{"formula": "a-InZnO (In:Zn = 2:1)", "case": "In atom (bonded to 6 O at 2.09 to 2.36 Å), defect-free, quenched sample 8", "xc": "r2SCAN with semicore states", "remark": "such values missed their lab check, which had only other elements; a learned potential made the glass", "C_Q (e²qQ/h) of ¹¹⁵In [MHz]": -134}
{"formula": "the gas-phase oxidative addition RhH(CO)3 + SiHCl3 → RhH2(SiCl3)(CO)3", "xc": "ωB97X-D3(BJ)", "q(Rh) (Hirshfeld, reactant 1) [e]": 0.07, "reacting Si-H bond distance in reactant 2 [Å]": 1.47, "Si–H Mayer bond order in the second reactant (reacting bond)": 0.94, "Hirshfeld partial charge on the Si atom of the second reactant [e]": 0.35}
{"formula": "parallel-plate capacitor of wurtzite-type GaN(0001) with both V(110) plates grounded", "case": "8 cation planes thick, bcc V strained to fit the film, single domain, planes counted from the interface that the polarization points away from", "xc": "r2SCAN+rVV10", "remark": "not checked against measurements; an interface reacted", "polar cation–anion off-centring along the film normal in cation layer 7 [Å]": 0.67, "polar cation–anion off-centring along the film normal in cation layer 8 [Å]": -0.43}
{"formula": "β-Si₃N₄ (0001) surface without adsorbates", "case": "Cl atom (in Cl4Si2; bonded to Si, and to Si of the surface; Cl-Si 2.41 Å, Cl-surface Si 2.15 Å; one of 2 alike) of reacted Si2Cl6 (split into Cl4Si2 (on N and Si) and 2 × Cl (on Si)), coverage 0.67 per nm²", "xc": "r2SCAN on r2SCAN+rVV10 geometries", "remark": "the surface is metastable, as it has a lower form; other products may be lower", "initial-state Bader charge of Cl (no core hole) [e]": -0.74, "q_Bader(Cl) with the core hole (hole charge included) [e]": -0.05, "number of electrons gained by the adsorbate on core-hole formation from Bader analysis, which overestimates the charge transfer": 0.24, "highest minus lowest initial-state Cl 2p3/2 core-level shift (CLS) among like atoms [eV]": 0.20}
{"formula": "O-site Cl dopant in amorphous InGaZnO (In/Ga/Zn = 2/3/1)", "case": "mean over sites", "xc": "hybrid DFT (HSE06)", "remark": "a learned potential made the glass; not checked against measurements; a lower hop is often missed; one hop doesn't show how mobile it is; the sites that gave a value needn't be typical", "minimum migration barrier for a single Cl hop in the +1 charge state [eV]": 1.26}
{"formula": "the gas-phase dissociative electron attachment e⁻ + GaMe2(iPr-amd) → GaMe2⁻ + iPr-amd", "case": "iPr-amd: N,N'-diisopropylacetamidinato", "xc": "ωB97M-V//ωB97X-D3(BJ)", "remark": "not checked against measurements", "0 K thermochemical threshold energy [eV]": 3.30}
{"formula": "OH-terminated amorphous SiO₂ (4.1 OH nm⁻²)", "case": "band of the bend of OH bonded to Si (mixed with the Si-O stretch of OH bonded to Si; 2 modes per cell) at the reacting site before the step O-H* + O-HfI3* → (O)2HfI2* + HI (earlier: HfI4 binds at O-H and loses I as HI), 1.5 nm² cell", "xc": "rev-vdW-DF2", "remark": "not checked against measurements; one small patch, and a learned potential made the glass", "surface-normal component of the infrared intensity per cell [km/mol]": 27}
{"formula": "wurtzite GaN", "sg": "P63mc", "case": "Li on Ga's site next to O on N's site, charge 0, spin 1/2, about Cs symmetry, nucleus: Ga with 4 N at 1.93 to 1.95 Å, 1.94 Å from the atom with the most spin", "xc": "PBEsol on HSE06 geometries", "⁶⁹Ga nuclear quadrupole coupling eQV_zz/h [MHz]": 9.21, "atomic spin population (Voronoi partitioning) [electrons]": 0.000}
{"formula": "tetragonal HfAl₃", "sg": "I4/mmm, No. 139", "case": "isolated [001] wire in vacuum, 0.44 nm in diameter,, D022 structure, 8 atoms per repeat, as Al6Hf2", "xc": "DFT (r2SCAN)", "remark": "partly reconstructed from the ideal cut; magnetic here, unlike the bulk, perhaps spuriously", "maximum atomic magnetic moment [Bohr magnetons]": 0.14, "minimum atomic magnetic moment m_min (negative when opposite to the largest moment) [Bohr magnetons]": 0.00, "sum of local magnetic moments per 8-atom cell [Bohr magnetons]": 0.40}
{"formula": "a-InGaO (In:Ga = 2:1)", "case": "O atom (bonded to 4 In; 3.26 Å from the defect) at interstitial H (charge -1; as H on metal; nearest metals In at 1.7 Å, Ga at 2.6 Å, In at 2.8 Å, In at 3.0 Å and In at 3.4 Å)", "xc": "DFT (r2SCAN)", "remark": "not checked against measurements; a learned potential made the glass; usually not the lowest form at this charge; includes a lasting rearrangement of the glass; without the cell's charged background, about 0.2 eV higher per unit of positive charge; with the core hole its sign may differ", "initial-state chemical shift of the O 1s binding energy from its mean in the defect-free film [eV]": 0.36, "O 1s BE shift (initial state only, same atom, defective minus pristine) [eV]": 0.27}
{"formula": "earliest transition state on the aqueous hydrolysis path by water for the Si-N bond of the silicon nitride cluster SiF₃-N(SiH₃)₂", "case": "6 further explicit waters, in pure water, associative path; at this point: Si-O forms", "xc": "ωB97M-V/SMD//B3LYP-D4", "remark": "the vibrations don't confirm a saddle", "Wiberg bond index (WBI) for the Si-N bond to the departing group": 0.82, "IAO-derived charge of the silicon center [e]": 2.03, "IAO charge on the leaving N [e]": -1.35, "Wiberg bond order of the Si–O bond being formed": 0.12}
{"formula": "amorphous Al2O3 on amorphous SiO2", "case": "interstitial H (charge +1; 2.3 Å into the amorphous SiO2 from the interface; nearest its centre are H at 0.0 Å, O at 1.0 Å and O at 2.0 Å) in a stack", "xc": "PBEsol on HSE06 geometries", "remark": "atoms' shifts narrowly missed their lab check; one small model of the interface; includes a wider rearrangement of the stack", "defect-induced O 1s BE shift in the initial-state approximation (one atom, 3.4 Å from the defect center) [eV]": 0.41, "defect-induced O 1s core-level binding energy shift (initial-state approximation, single atom at 3.5 Å from the defect centre, lower-valued of 2 groups there) [eV]": 0.35, "defect-induced ΔE_B(O 1s) (initial state, one atom 3.5 Å from the defect center, higher of 2 distinct values there) [eV]": 0.48, "defect-induced O 1s BE shift in the initial-state approximation (one atom, 3.6 Å from the defect center) [eV]": -0.21}
{"formula": "SiH₄* dissociation into SiH₃* and H* on Si-terminated TaSi₂(10-12) with 6.5 preadsorbed I atoms per nm²", "case": "1.53 nm² cell", "xc": "RPBE//rev-vdW-DF2", "remark": "the barrier may be far too high, as the path may not begin at the reactant's lowest pose; the surface itself rearranges; the layer rearranges into a higher form than its reference, and a lower one may exist; the search may have missed a lower arrangement of the layer; getting through the layer probably has a higher barrier", "transition-state energy referenced to the vapor-phase reactant [eV]": 1.86}
{"formula": "a 2-atom Ir cluster on bare monoclinic WO3(001)", "case": "unreacted with the surface", "xc": "rev-vdW-DF2", "remark": "the same calculation in r2SCAN+rVV10 missed its lab check; an atom lies within the surface", "ΔE(upright or heaped − flat-lying) [eV]": 0.53}
{"formula": "interface between Si₂N₂O and Si(001)", "case": "Si dangling bond (backed by three Si, a centre of the Pb family) with N in place of the Si near the interface, 0.9 Å into the Si from interface 1", "xc": "DFT (r2SCAN)", "remark": "one site in one model; shallow levels aren't counted", "most stable defect charge state with the Fermi energy at the top of the silicon valence band [e]": 0.00, "thermodynamically stable charge state for E_F at the Si CBM [e]": -1}
{"formula": "gaseous Ta(CH2SiMe3)Cl4", "case": "name: tetrachloro(trimethylsilylmethyl)tantalum", "xc": "ωB97X-D3(BJ)", "Ta Hirshfeld charge [e]": 0.62, "Hirshfeld charge on the trimethylsilylmethyl ligand [e]": -0.06, "lowest Cl Hirshfeld atomic charge [e]": -0.15, "most positive stockholder (Hirshfeld) charge of any Cl atom [e]": -0.13}